DFT results

Task: estimate the PBEsol result for inverse spinel magnesium orthotitanate in Imma, No. 74.
Answer: shear modulus 73 GPa and Young's modulus 188 GPa

Task: estimate the diffusion Monte Carlo on cohesion (with LDA's fixed nodes) result for Ge2SeS in P21/m.
Answer: cohesive energy by diffusion Monte Carlo 3.46 eV per atom

Q: What does r2SCAN give for the (0001) surface of BaCuAl3Si3O12 in P-3 (on: cation)?
A: The adsorption energy of H2O on a metal or metalloid ion is -0.82 eV, the adsorption energy of NH3 on a metal or metalloid ion is -0.69 eV and the adsorption energy of H2O on a metal or metalloid ion less that of NH3 is -0.13 eV.

Q: What does r²SCAN+U+rVV10, with faces that a learned potential relaxed and DFT didn't give for barium molybdate in Ia-3d, No. 230?
A: The formation energy of a 5 nm particle, from slabs that a learned potential relaxed and DFT didn't is -2.442 eV per atom.

Task: estimate the r2SCAN result for titanium tungsten nitride (TiW3N6) in P63/mcm, No. 193.
Answer: shear modulus 141 GPa and Young's modulus 353 GPa

Q: What does r²SCAN+rVV10 give for intermetallic La4YAu2Bi in I4/mcm, No. 140?
A: The volume is 30.1 Å³ per atom.

Task: estimate the r2SCAN result for the (001) surface of SO3 in P212121.
Answer: surface energy 0.03 J/m²

Task: estimate the r²SCAN+rVV10 result for LiPtZn2 in F-43m.
Answer: density 10.39 g/cm³, energy above competing phases 122 meV/atom, cohesive energy 3.23 eV/atom and states at Fermi level 0.27 per eV per atom